Formula & Case & Theory & Remark & Incorporation energy of ½F2 into the O vacancy (initial charge 0, final charge +1, Fermi energy at the CBM, negative if exothermic) [eV] & Incorporation energy of ½F2 into the O vacancy (initial charge +2, final charge +1, Fermi energy at the CBM, negative if exothermic) [eV] \\
\hline
a-InGaZnO (In:Ga:Zn = 1:1:2) with one O atom replaced by F & at an O site originally bonded to Ga at 1.82 Å, Zn at 1.96 Å, Zn at 1.97 Å & r²SCAN & a learned potential made the glass; not checked against measurements; one site in one model & -4.78 & -4.67 \\